compound, space group, system, method, remark, result
NbW5Mo2, #139, "substitutional Ti impurity at the Nb site (Ti_Nb), 1 in 4", optPBE-vdW, doubtful: it includes the strain energy of another functional's geometry, energy of substitution -0.3 eV
Hf3C2, #166, "(11-20) surface, 4.9 Å film", r2SCAN, -, work function φ 3.3 eV
Pd13Sn2, P-1, "neutral Sn vacancy, 30-atom cell, Pd-rich", r2SCAN, -, defect formation energy 1.4 eV
MgHgZnTe3, #8, "(010) surface, 8.9 Å film", HSE06, -, surface formation energy 0.2 J/m2
Cu4Hg2SnPbSe8, Imm2, -, optB88-vdW, doubtful: it includes the strain energy of another functional's geometry, heat of formation -0.2 eV per atom
ScCrS3, #148, -, DSH, -, calculated largest Eg near the Fermi energy 1.912 eV; calculated energy gap between occupied and unoccupied states 1.912 eV; largest atomic spin magnetic moment 3.156 μ_B
TaWIr3Co3, #38, -, r2SCAN, -, mean density of states in a window of roughly ±0.4 eV centred on EF 0.664 states/eV per atom
Hf2Ta2C3N, #47, "neutral Hf vacancy defect (v_Hf) (next to 6 C), 32-atom cell", PBEsol, -, mean density of states in a window of roughly ±0.4 eV centred on EF 0.222 states/eV per atom
Y2AuAg3, #99, "(110) surface, 10.4 Å film", r2SCAN, -, work function φ 3.6 eV
Sn3Si11C2, #156, -, revTPSS, -, mean density of states in a window of roughly ±0.4 eV centred on EF 0.136 states/eV per atom
Y6NiIn2, #189, "substitutional Lu impurity at the Y site (Lu_Y) (14-fold site), 1 in 18", r2SCAN, -, mean density of states in a window of roughly ±0.4 eV centred on EF 1.206 states/eV per atom
Ir12Co2Ru, #87, -, PBEsol, doubtful: two programs disagree under PBEsol, net spin moment 0.2 μB per atom
BaWO4, #15, "substitutional Sb impurity at the W site (Sb_W), 1 in 4", sX-LDA, -, calculated largest Eg near the Fermi energy 3.870 eV; calculated energy gap between occupied and unoccupied states 0.000 eV; total magnetization of the cell 1 μ_B; largest atomic spin magnetic moment 0.452 μ_B
La3NiInS7, #173, "substitutional Sb impurity at the S site (Sb_S) (site 1 of 3), 1 in 14", MACE-MPA-0 (machine-learned potential), not the ground state, energy of substitution 3.2 eV
AlAsSiS, -, "Ga substituting for Al in a sheet, 1 in 12", GAM, doubtful, E_vac − E_CBM 3.5 eV
InAlGa3Sb5, #8, -, r2SCAN, -, hole effective mass (harmonic mean over directions) 0.081 m_0; median optical excitation energy 3.355 eV; excess enthalpy over a mechanical mixture of Imm2 InAl4Sb5 and Imm2 InGa4Sb5 2.445 meV/atom